Ca<sub>3</sub>NSb (Pm-3m, #221) was studied in PBEsol (remark: without LO-TO splitting), where its highest zone-center phonon frequency equals 317 cm-1.

Pb<sub>2</sub>GeSn (Pmm2, #25) (3 GPa) was studied in MACE-MPA-0 (machine-learned potential), where its volume equals 33.2 Å³/atom.

Within PET-OMat-S (machine-learned potential), D022 NbAl3 (I4/mmm) (-0.5% uniaxial strain along [100]) is found to have a volume of 16.0 Å³/atom.

Er<sub>3</sub>Sb<sub>2</sub>Te (P-3m1, #164) was studied in HSE06, where its calculated band gap equals 0.00 eV.

Within HSE06, In3Ga2AlP2As4 (P1) is found to have a density of 4.905 g/cm³, a mean distance to the nearest neighbour of 2.459 Å, a lattice constant a of 7.113 Å, a lattice constant b of 7.114 Å, a lattice constant c of 7.880 Å and a mean distance from Ga to its 4 nearest neighbours of 2.443 Å.

Mg<sub>3</sub>SnO (Pm-3m, #221) was studied in RPA@r²SCAN, where its formation energy equals -1.20 eV/atom.

Within WC, CaMgAgLa (F-43m, #216) (remark: doubtful: it includes the strain energy of another functional's geometry) is found to have a formation energy of -0.16 eV/atom.

D022 VPt3 (I4/mmm) (+1% biaxial strain in the (100) plane) was studied in r²SCAN, where its density of states within about 0.2 eV of the Fermi level equals 0.757 states/eV per atom, its mean Fermi velocity equals 4.033 10⁵ m/s, its spin polarisation near the Fermi level equals 42.24 %, its largest spin moment on one atom equals 1.341 μB, its energy relative to the unstrained cell equals 3.087 meV/atom and its mean in-plane stress, positive in tension equals 3.275 GPa. Experimentally, unstrained VPt3 (phase not stated) has an ordered moment of 1 μB (for V, 1.7 K, atomically ordered).